Calculated properties

crystal  symmetry  system  method  result
F1 Hf1 La2 O7 Ta1(010)  No. 2  against: GaN  band alignment (HSE06, as a correction to r2SCAN)  barrier for electrons from GaN by HSE06 1.11 eV; barrier for holes from GaN by HSE06 1.47 eV; limiting barrier from GaN by HSE06 at the most stable face 1.11 eV
Cu1 F20 In4 Sb1(001)  No. 2  against: GaN  band alignment (HSE06, as a correction to r2SCAN+rVV10)  barrier for electrons from GaN by HSE06 -6.55 eV; barrier for holes from GaN by HSE06 6.06 eV; limiting barrier from GaN by HSE06 -6.55 eV